trigonal Se [P3121], +2.25% shear strain between [0001] and [1-100] by LDA (remark: doubtful: it relaxed to a cell whose proportions differ from the given one's by over 8%) → E_strained − E_unstrained 1.778 meV/atom, τ 1.174 GPa
Li₂Ba₂ZrS₅ [C2/m], +0.5% biaxial strain parallel to (001) by r2SCAN → E_strained − E_unstrained 0.371 meV/atom, mean biaxial stress (tension positive) 0.504 GPa